{"compound": "AlOs", "space_group": "Pm-3m, cubic", "system": "vacancy-mediated migration of Mn, Os sublattice, paired with V_Os, rich limits at the elemental references or the onset of spontaneous vacancy formation, other compounds not considered", "method": "DFT (r2SCAN)", "remark": "this method missed its lab check; an upper bound; diffusion in real samples may be far faster", "activation energy of diffusion with equilibrium vacancies, Os-rich [eV]": 4.30, "activation energy of diffusion with equilibrium vacancies, Al-rich [eV]": 3.41}
{"compound": "H-decorated O vacancy near the interface of amorphous La2O3 on amorphous SiO2", "system": "depth in a-La2O3 = 6.1 Å, relative to interface 1", "method": "hybrid DFT (HSE06)", "remark": "one site in one model; a metastable level; the passivant doesn't stay bonded at the defect; its depth differs with its charge; this method missed its lab check", "(+3/+2) charge transition level above the a-La2O3 VBM [eV]": 3.37}
{"compound": "amorphous In-Ga oxide (In:Ga = 2:1)", "system": "O atom (bonded to 3 In and 1 Ga; 2.62 Å from the defect) at an O vacancy (charge +2; the missing O was bonded to 2 In and 1 Ga; nearest metals In at 2.2 Å, In at 2.2 Å, Ga at 2.9 Å, In at 3.1 Å and Ga at 3.2 Å)", "method": "DFT (r2SCAN)", "remark": "not checked against measurements; a learned potential made the glass; without the cell's charged background, about 0.2 eV higher per unit of positive charge; with the core hole its sign may differ", "initial-state O 1s core-level binding energy shift relative to the O average in the defect-free film [eV]": 0.59, "ΔE_B(O 1s, initial state) with respect to the same site in the defect-free cell [eV]": 0.51}
{"compound": "sapphire (aluminium oxide)", "system": "Cl_O–Ge_Al, charge -1, spin 1/2, about C1 symmetry, nucleus: O with 4 Al at 1.86 to 1.99 Å, 2.81 Å from the atom with the most spin", "method": "hybrid DFT (HSE06)", "p-orbital spin population in the atom's PAW sphere [electrons]": 0.023}
{"compound": "gaseous MoBr2(CO)", "system": "name: dibromo(carbonyl)molybdenum", "method": "G0W0@ωB97X-D3(BJ)//ωB97X-D3(BJ)", "remark": "not checked against measurements", "ionization energy of occupied level 13, counted from the highest, degenerate levels grouped [eV]": 16.5, "ionization energy of occupied level 14, counted from the highest, degenerate levels grouped [eV]": 17.1, "ionization energy of occupied level 15, counted from the highest, degenerate levels grouped [eV]": 17.2, "ionization energy of occupied level 16, counted from the highest, degenerate levels grouped [eV]": 17.6, "ionization energy of occupied level 17, counted from the highest, degenerate levels grouped [eV]": 20.4, "ionization energy of occupied level 18, counted from the highest, degenerate levels grouped [eV]": 23.5}
{"compound": "TiC (titanium monocarbide)", "space_group": "Fm-3m, cubic", "system": "vacancy-mediated migration of K, substituting for Ti, as a complex with a vacant Ti site", "method": "DFT (r2SCAN)", "Bader charge on K at the saddle point [e]": 0.60, "transition-state potassium magnetic moment [μB]": 0, "relaxation volume ΔV_rel at the transition state [Å3]": 17.5, "closest K-C contact in the saddle-point configuration [Å]": 2.46, "closest K-Ti contact in the saddle-point configuration [Å]": 2.72}
{"compound": "an extra H atom in amorphous Ru72B28", "system": "in one cell, at the highest saddle of the easiest endless path, with nearby atoms Ru 1.67, Ru 1.69, Ru 1.75 Å away, without zero-point energy", "method": "DFT (r2SCAN)", "remark": "this method missed its lab check on diffusion barriers; for H in metallic glasses such barriers are mostly above the measured ones; a learned potential made the glass", "permeation activation energy (per atom, referenced to gas-phase H2) [eV]": 0.73, "activation energy for diffusion [eV]": 0.56}
{"compound": "monolayer MoS2 on a polar monolayer of CuInP2Se6", "system": "2×2 on 1×1 cells, the polar layer strained to fit, the polar layer's dipole away from MoS2, which lies on its side without the Cu", "method": "optB86b-vdW", "remark": "not checked against measurements; sensitive to the choice of valence shells", "interlayer binding energy E_b [meV Å⁻²]": 20.41, "interlayer spacing d (between the facing atomic planes) [Å]": 3.340}
{"compound": "the aqueous cleavage of the Si-Si bond of SiH(SiH3)2-SiH3 (a cluster model of silicon) by OH⁻", "system": "2 further explicit waters, etchant at 1 mol/L, associative path", "method": "DLPNO-CCSD(T)/CBS//B3LYP-D4 plus ωB97M-V/SMD solvation", "remark": "this method missed its lab check; the change with temperature is unreliable", "per-bond log10 TST rate (rate in s⁻¹) for 1 M etchant at T = 80 °C": 3.6}
{"compound": "bare β-Ga2O3(010)", "system": "C atom (in C2H5Zn; bonded to 3 H and C) of reacted ZnEt2 (split into C2H5Zn (on Ga and O) and C2H5 (on Ga)), coverage 0.73 per nm²", "method": "r2SCAN+rVV10", "remark": "the surface is metastable, as it has a lower form; other products may be lower", "C–H bond length [Å]": 1.09, "C-C bond distance [Å]": 1.53, "height above the topmost non-hydrogen atom of the adsorbate-free surface [Å]": 2.4}
{"compound": "Al7BN8", "space_group": "Cm, monoclinic", "system": "Co_i center, ordered phase of the alloy, optimal growth conditions for incorporation, Co chemical potential 0 eV relative to its elemental reference", "method": "r2SCAN with HSE06 band edges", "remark": "a lower state may be missing; not checked against measurements", "defect formation energy at the valence band maximum (q = +2) [eV]": -0.31, "defect formation energy at the valence band maximum (q = +1) [eV]": 0.34, "defect formation energy at the valence band maximum (q = 0) [eV]": 2.94, "defect formation energy at the valence band maximum (q = -1) [eV]": 7.13, "formation energy for E_F in the middle of the band gap [eV]": 2.89}
{"compound": "initially clean Mo(100) with 20.2 F atoms added per nm²", "system": "recoil ejection of F from the surface, single trajectory, topmost F bonded to 1 surface Mo atom and given 6.081 eV of kinetic energy along the outward normal, 0.79 nm² supercell, T = 0 K", "method": "r2SCAN molecular dynamics", "spin moment inside the atomic spheres of the fluorine at 7.1 fs [μB]": 0.01, "spin moment inside the atomic spheres of the fluorine at 15.41 fs [μB]": 0.18, "spin moment inside the atomic spheres of the fluorine at 25.5 fs [μB]": 0.34, "spin moment inside the atomic spheres of the fluorine at 37.41 fs [μB]": 0.43, "spin moment inside the atomic spheres of the fluorine at 50.8 fs [μB]": 0.51}
{"compound": "bixbyite-phase In2O3(111) after hydroxylation, with 3.4 μ-OH per nm²", "system": "etch step *In + *OH + HF(g) → *In-F + H2O(g) (HF turning OH into H2O), in-plane cell area of 1.78 nm²", "method": "r2SCAN+rVV10", "remark": "not checked against measurements; includes a rearrangement after desorption", "energy required to desorb the volatile reaction product [eV]": 0.92}
{"compound": "a regular Si-O bond near the interface of SiO2 on the polar faces of 4H-SiC (model 3)", "system": "0.2 Å into the amorphous SiO2 from interface 1, the Si face, (0001), of 4H-SiC against SiO2, total charge 0, reaction: Si-O + NH3 → Si-NH2 + H-O", "method": "r2SCAN + harmonic transition-state theory", "remark": "one path at one site in one model; the bonds that change differ from those named; only H's modes are counted, with one too many at the saddle; no tunnelling; not checked against measurements", "k_f,H/k_f,D at 125 °C": 1.2, "k_f,H/k_f,D at 400 °C": 1.0, "k_r,H/k_r,D at 125 °C": 1.0, "k_r,H/k_r,D at 400 °C": 1.0}
{"compound": "amorphous In-Ga-Zn oxide (In:Ga:Zn = 1:3:2)", "system": "Zn atom (bonded to 3 O and 1 H; to 4 O without the defect; 1.73 Å from the defect) at an O vacancy holding one H (charge +1; as H on metal; the missing O was bonded to 1 Ga and 3 Zn; nearest metals Zn at 1.9 Å, Zn at 1.9 Å, Ga at 2.4 Å, Zn at 3.0 Å and Ga at 3.4 Å)", "method": "LAK on r2SCAN geometries", "remark": "such values missed their lab check; a learned potential made the glass", "⁶⁷Zn quadrupole coupling C_Q (eQV_zz/h) [MHz]": -12.2}
{"compound": "zircon (ZrSiO4)", "system": "Al_Si center, charge +1, spin 1, about C2 symmetry, nucleus: O with 1 Si at 1.63 Å and 2 Zr at 2.12 to 2.34 Å, 2.79 Å from the atom with the most spin, mean of 2 alike", "method": "hybrid DFT (HSE06)", "remark": "a lower, rearranged state exists", "isotropic hyperfine parameter a for ¹⁷O [MHz]": -2.66, "uniaxial hyperfine constant b of the oxygen-17 nucleus (A∥ = a + 2b) [MHz]": -3.07, "oxygen-17 quadrupole coupling constant (QCC) [MHz]": 2.90, "η_Q": 0.87, "atomic spin population (Voronoi partitioning) [electrons]": 0.033, "s-orbital spin population in the atom's PAW sphere [electrons]": 0.001}